[PBEsol on r²SCAN geometries] hydrogen-terminated silicon (100)-(2×1) with singly capped dimer atoms, modified by adding 2.5 × 10¹⁴ cm⁻² of HCl, recoil ejection of SiHCl2 from the surface, kick along the outward normal to the group SiHCl2 as a whole, which has 1 Si-Si bond to the surface and whose Si lies 1.08 Å below the highest atom, 1.18 nm² cell at 0 K (remark: the same calculation in r2SCAN missed its lab check on differences between elements' cohesive energies): neutral SiHCl2 removal energy at frozen geometry = 2.98 eV
[r²SCAN+rVV10] perovskite CaTiO3 with 5 Zr for Ti in 8 formula units, one quasi-random cell, stress-free, space group P1 (remark: not checked against measurements): mean bond distance around Ca = 2.445 angstrom, length of the shortest bond to any calcium atom = 2.296 angstrom, effective coordination number (ECN) of calcium = 6.7, maximum Ca displacement from the ideal position = 0.37 angstrom, mean bond distance around Ti = 1.953 angstrom, length of the shortest bond to any titanium atom = 1.858 angstrom
[DFT (r2SCAN)] InGaZnO4 (amorphous, low density, 5.53 g/cm³), O atom (bonded to 1 In, 1 Ga and 2 Zn at 1.86 to 2.29 Å), defect-free, quenched sample 5 (remark: such values missed their lab check; a learned potential made the glass): C_Q(¹⁷O) = -3.15 MHz, quadrupolar asymmetry parameter ηQ = 0.65
[r²SCAN+rVV10] initially bare cubic TaN(100) with 5.2 N per nm² removed and 3 F put in place of each, 0.77 nm² cell (remark: a rebuilt layer, which a real surface needn't reach; r2SCAN+rVV10's magnetism here may be an artefact; the slab may be too thin; the starting surface has a lower form): pre-modification mean Bader charge of surface Ta that becomes bonded to 1 added F = 1.94 e, average Bader charge on surface Ta atoms with 1 added F, after surface modification = 2.03 e, average backbond length to N before the modification for surface Ta bound to 1 of the added F (intact backbonds only) = 2.198 angstrom, mean bond distance from surface Ta carrying 1 added F to its back-bonded N neighbours, intact bonds, after modification = 2.202 angstrom
[ωB97M-V/SMD//B3LYP-D4] the aqueous cleavage of the Ge-O bond of GeH2(SiH3)-OH (a cluster model of SiGe) by acid hydrolysis with H3O⁺, 3 further explicit waters, etchant at 1 mol/L, associative path (remark: this method missed its lab check): ΔG‡ component at 25 °C from the electronic energy in vacuum = -64.6 kJ/mol, implicit-solvent correction to the activation free energy at 25 °C = 38.6 kJ/mol, zero-point vibrational energy (ZPVE) contribution to the Gibbs energy of activation at 25 °C = 3.8 kJ/mol, thermal enthalpy contribution to the Gibbs free energy of activation at 25 °C = -2.6 kJ/mol, entropic component of the activation free energy (−TΔS, 25 °C) = 57.1 kJ/mol
[DFT (PBEsol)] Al (space group Fm-3m), Y on Al's site at the 1/2⟨110⟩ 60° dislocation, Burgers vector 1/2⟨110⟩, line along ⟨110⟩, glide plane (111), one defect per 8.5 Å of line: shortest bond length of Y at the dislocation core = 2.92 angstrom, Löwdin charge on Y at the dislocation core = 0.11 e, lowest-energy site to core center distance = 1.3 angstrom, Voronoi excess volume of its most favourable core site before segregation = 7.1 %
[DFT (r2SCAN)] Cl in place of Al at the IrAl(110) / TaN(0001) (WC-type, Ta-terminated) coincidence interface, most stable site, one solute atom per 1.14 nm², matched at 9:16 surface cells, rotated by 5.9°, TaN strained by -0.4% and -4.2% (remark: an idealized interface, with no sites tried inside the TaN): shortest Cl-Ta distance from the solute = 2.32 angstrom, shortest Cl-Ir distance from the solute = 2.77 angstrom, shortest Cl-Al distance from the solute = 2.89 angstrom, shortest Cl-N distance from the solute = 3.10 angstrom, volume of the Voronoi polyhedron around the Cl solute = 16.0 Å³
[r²SCAN+rVV10] Ca-doped polar orthorhombic HfO2 (Pca2₁) with Ca on 3.12% of cation sites and charge-compensating vacancies on 1.56% of O sites, (001) film at -3% biaxial strain, one quasi-random Hf31CaO63 cell: volume per cation site = 31.96 Å³, mean polar displacement of the anions from their fluorite sites = 0.296 angstrom, mean in-plane stress (tensile positive) = -15.6 GPa
[DFT (r2SCAN)] substitutional F on the O site in amorphous Ga-Zn-O (Ga:Zn = 1:1), at an O site originally bonded to Ga at 1.83 Å, Ga at 1.88 Å, Zn at 1.99 Å, Fermi level at the conduction band minimum, against ½F2 and ½O2 (remark: a learned potential made the glass; not checked against measurements; one site in one model): charged-state formation energy (q = +1) = 0.01 eV
[PBE0-D3(BJ)] gaseous Si(CF3)4: electric dipole moment = 0.00 D, E_HOMO = -10.52 eV, theoretical HOMO-LUMO separation = 9.66 eV, zero-point vibrational correction = 152.0 kJ/mol, standard molar entropy at 298 K = 549 J/(mol K), harmonic vibrational frequency of the most intense IR band = 1209 1/cm
[transition-state theory on rev-vdW-DF2//r²SCAN+rVV10] a-Al2O3 with an OH site density of 7.2 sites/nm², reaction O-H* + MoO2Cl2 → O-MoO2Cl* + HCl at a full inhibitor layer of trichloro(propyl)silane (bound by Si(nPr)Cl3 + H* → SiC3H7Cl2* + HCl; 2.7 per nm²), less one molecule per cell,, 1.11 nm² cell, gas at 10 Pa (remark: not checked against measurements; a higher saddle may lie on the way; one patch of a glass that a learned potential made; the slab has a lower form; with estimated vibrations): Arrhenius activation energy of the reaction from the adsorbed state at 400 °C = 0.69 eV, log k (base 10, k in s⁻¹) for the surface reaction from the adsorbed state at 400 °C = 8.1, log10 of the rate constant of the reverse reaction in s⁻¹ at 400 °C = 9.0, log10 of the reaction probability at 400 °C = -3.4
[hybrid DFT (HSE06)] Si2N2O (space group Cmc21), Fe on Si's site, charge +1, spin 3/2, about C1 symmetry, nucleus: O with 1 Si at 1.64 Å and 1 Fe at 1.74 Å, 1.74 Å from the atom with the most spin (remark: the ground state is unsure): spin-up minus spin-down p occupation in the atom's PAW sphere = 0.139 electrons